crystal  symmetry  system  functional  density of states N(E) averaged over approximately EF ± 0.4 eV [states/eV per atom]
Cu3PdLa3  Imm2  neutral copper on the lanthanum site (12-fold site), calculated in a cell of 35 atoms  AM05  0.809
HfZr3C2  P-3m1  Ta substituting for Hf, 25% Ta  vdW-DF-cx  0.813